Crystal & Symmetry & Theory & Modulus of rigidity (Hill average) [GPa] & Polycrystalline Young's modulus (Hill) [GPa] & c$_{11}$ [GPa] & c$_{12}$ [GPa] & c$_{13}$ [GPa] & c$_{33}$ [GPa] \\
\hline
Sc$_{3}$Co$_{2}$Zn & P4/mmm & PET-OMat-S (machine-learned potential) & 46.51 & 120.2 & 162.2 & 77.72 & 67.66 & 127.6 \\
Cd6S5Se & P31m & PET-OMat-S (machine-learned potential) & 16.80 & 45.45 & 74.77 & 42.83 & 35.88 & 83.17 \\